DFT results

a free-standing (101) film of 8 cation layers cut from polar orthorhombic (Pca21) ZrO2, polar axis c, with 1 × (F⁻ added on the positive face and H⁺ added on the negative face) per 37 Å² cell | LDA on r²SCAN+rVV10 geometries (remark: not checked against measurements; the bare film is only metastable) | energy change from the bare film (per pair of charges put on the faces, taking up HF, negative if favorable): -3.703 eV
free-standing HfO$_{2}$ slab (parent phase: polar orthorhombic Pca21, orientation: (100), cation layers: 6), polar along c, each face carrying 1 × 2 F in place of 1 O per 25 Å² | one-shot HSE06 on r²SCAN+rVV10 orbitals and geometries (remark: not checked against measurements; the bare film is only metastable) | energy change from the bare film (per O replaced by 2 F, taking up HF and giving off H2O, negative if favorable): -2.426 eV | change in ionisation energy from the bare film (from the bulk band edge, mean of both faces): 0.25 eV
slab model of the orthorhombic Pbcn Hf$_{0.5}$Zr$_{0.5}$O$_{2}$ (100) surface (free-standing, 6 cation layers), 4.9 x 5.7 x 5.2 Å reference cell for hkl, interleaved Hf and Zr planes, top and bottom surfaces each with 2 H$_{2}$O adsorbed per 30 Å² cell | one-shot HSE06 on r²SCAN+rVV10 orbitals and geometries (remark: the same calculation in r2SCAN+rVV10 missed its lab check; the bare film is only metastable) | energy change from the bare film (per H2O taken up, negative if favorable): -1.738 eV